{"formula": "amorphous In-Ga-Zn oxide (In:Ga:Zn = 3:1:1)", "case": "O atom (of a hydroxyl; neighbours Zn at 2.01 Å (which has 4 O), In at 2.12 Å (4 O), Zn at 2.18 Å (5 O); H at 1.013 Å; 1.01 Å from the defect) at interstitial H (charge -1; as a hydroxyl; nearest metals In at 2.3 Å, Zn at 2.3 Å, Zn at 2.6 Å, In at 2.7 Å and In at 2.8 Å)", "xc": "r²SCAN", "remark": "such values missed their lab check; a learned potential made the glass; it may ionize in a larger cell; metals trap two of the electrons, and in HSE06 such forms are almost never as stable as charge +1; the sign means little, as η is near 1", "oxygen-17 quadrupolar coupling C_Q [MHz]": -3.09, "quadrupole asymmetry parameter η": 0.95}
{"formula": "non-crystalline In–Ga–Zn oxide with [In]:[Ga]:[Zn] = 4:1:1", "case": "O atom (bonded to 1 In, 1 Ga and 2 Zn; 2.78 Å from the defect) at interstitial H (charge -1; as H on metal; nearest metals Zn at 1.6 Å, In at 1.9 Å, Ga at 2.8 Å, In at 2.9 Å and Ga at 3.0 Å)", "xc": "LAK on r2SCAN geometries", "remark": "such values missed their lab check; a learned potential made the glass; usually not the lowest form at this charge; includes a lasting rearrangement of the glass", "oxygen-17 quadrupolar coupling C_Q [MHz]": 2.42}
{"formula": "non-crystalline In–Ga–Zn oxide with [In]:[Ga]:[Zn] = 2:3:1", "case": "O atom (bonded to 2 In and 1 Ga; 2.69 Å from the defect) at interstitial H (charge -1; as H on metal; nearest metals Ga at 1.6 Å, In at 2.0 Å, Zn at 3.0 Å, Ga at 3.1 Å and In at 3.5 Å)", "xc": "HSE06 on r2SCAN geometries", "remark": "such values missed their lab check; a learned potential made the glass; usually not the lowest form at this charge; includes a lasting rearrangement of the glass", "oxygen-17 quadrupolar coupling C_Q [MHz]": 5.71}
{"formula": "amorphous InZnO_x (In/Zn = 1/2)", "case": "O atom (bonded to 1 In and 3 Zn; to 2 In and 2 Zn without the defect; 2.67 Å from the defect) at an O vacancy holding two H (charge 0; as two H on metals; the missing O was bonded to 2 In and 1 Zn; nearest metals Zn at 1.8 Å, In at 1.9 Å, In at 2.4 Å, In at 3.1 Å and Zn at 3.6 Å)", "xc": "HSE06 on r2SCAN geometries", "remark": "such values missed their lab check; a learned potential made the glass", "oxygen-17 quadrupolar coupling C_Q [MHz]": -2.83}
{"formula": "non-crystalline In–Ga–Zn oxide with [In]:[Ga]:[Zn] = 10:1:1", "case": "O atom (bonded to 3 In at 2.14 to 2.26 Å), pristine, quenched model 5", "xc": "r2SCAN with semicore states", "remark": "such values missed their lab check; a learned potential made the glass", "oxygen-17 quadrupolar coupling C_Q [MHz]": 3.52}
{"formula": "amorphous InGaO_x (In/Ga = 3/1)", "case": "O atom (bonded to 3 In and 1 Ga; 2.66 Å from the defect) at an O vacancy holding two H (charge 0; as two H on metals; the missing O was bonded to 4 In; nearest metals In at 2.2 Å, In at 2.2 Å, In at 2.2 Å, In at 2.4 Å and In at 3.7 Å)", "xc": "r²SCAN", "remark": "such values missed their lab check; a learned potential made the glass", "oxygen-17 quadrupolar coupling C_Q [MHz]": 2.64, "quadrupole asymmetry parameter η": 0.41}
{"formula": "amorphous In-Ga oxide (In:Ga = 1:2)", "case": "O atom (bonded to 2 In and 2 Ga; to 1 In and 2 Ga without the defect; 3.28 Å from the defect) at an O vacancy holding one H (charge -1; as H on metal; the missing O was bonded to 2 In and 1 Ga; nearest metals In at 1.9 Å, In at 1.9 Å, Ga at 1.9 Å, In at 3.3 Å and Ga at 3.5 Å)", "xc": "HSE06 on r2SCAN geometries", "remark": "such values missed their lab check; a learned potential made the glass; metals trap two of the electrons, and in HSE06 such forms are almost never as stable as charge +1", "oxygen-17 quadrupolar coupling C_Q [MHz]": 4.07}
{"formula": "amorphous InZnO_x (In/Zn = 2/1)", "case": "O atom (bonded to 2 In and 1 Zn; 3.16 Å from the defect) at an O vacancy holding one H (charge +1; as H on metal; the missing O was bonded to 2 In and 2 Zn; nearest metals Zn at 1.8 Å, Zn at 2.0 Å, In at 2.1 Å, In at 3.0 Å and In at 3.7 Å)", "xc": "r²SCAN", "remark": "such values missed their lab check; a learned potential made the glass; includes a lasting rearrangement of the glass", "oxygen-17 quadrupolar coupling C_Q [MHz]": 4.51, "quadrupole asymmetry parameter η": 0.17}
{"formula": "amorphous GaZnO_x (Ga/Zn = 2/1)", "case": "O atom (bonded to 2 Ga and 1 Zn at 1.84 to 1.94 Å), pristine, quenched model 8", "xc": "LAK on r2SCAN geometries", "remark": "such values missed their lab check; a learned potential made the glass", "oxygen-17 quadrupolar coupling C_Q [MHz]": 4.11}
{"formula": "non-crystalline In–Ga–Zn oxide with [In]:[Ga]:[Zn] = 3:2:1", "case": "O atom (bonded to 2 Ga and 1 Zn; 3.82 Å from the defect) at interstitial H (charge -1; as H on metal; nearest metals Zn at 1.7 Å, Zn at 1.8 Å, Ga at 3.1 Å, Zn at 3.1 Å and Ga at 3.2 Å)", "xc": "HSE06 on r2SCAN geometries", "remark": "such values missed their lab check; a learned potential made the glass; usually not the lowest form at this charge", "oxygen-17 quadrupolar coupling C_Q [MHz]": 6.00}
{"formula": "amorphous In-Zn oxide (In:Zn = 1:3)", "case": "O atom (bonded to 1 In and 3 Zn at 1.92 to 2.20 Å), defect-free, quenched sample 6", "xc": "LAK on r2SCAN geometries", "remark": "such values missed their lab check; a learned potential made the glass", "oxygen-17 quadrupolar coupling C_Q [MHz]": 2.70}
{"formula": "amorphous In-Zn oxide (In:Zn = 1:1)", "case": "O atom (bonded to 2 In and 2 Zn; 3.60 Å from the defect) at an O vacancy (charge 0; the missing O was bonded to 1 In and 2 Zn; nearest metals Zn at 1.7 Å, In at 1.8 Å, Zn at 2.3 Å, Zn at 3.4 Å and Zn at 3.5 Å)", "xc": "r²SCAN", "remark": "such values missed their lab check; a learned potential made the glass; the structure isn't a minimum in HSE06", "oxygen-17 quadrupolar coupling C_Q [MHz]": -1.71, "quadrupole asymmetry parameter η": 0.17}